- substitutional Cl at the O site in low-density amorphous InGaZnO₄ (ρ = 5.24 g/cm³), on a threefold-coordinated O site with Ga (1.82, 1.89 Å) and Zn (2.03 Å) neighbors in the pristine host: DFT-r2SCAN (remark: a learned potential made the glass; not checked against measurements; one site in one model) ΔE_rxn of O vacancy filling (½Cl₂ reference, charge 0 → +1, E_F = E_C, negative when favored) -2.95 eV, ΔE_rxn of O vacancy filling (½Cl₂ reference, charge +2 → +1, E_F = E_C, negative when favored) -2.35 eV